Computed values

Task: estimate the HSE06 result for Bi2TaNbO8 (C2) (remark: doubtful: it includes the strain energy of another functional's geometry).
Answer: enthalpy of mixing ΔH_mix from the C2/c end members BiNbO4 and BiTaO4 1.201 meV atom⁻¹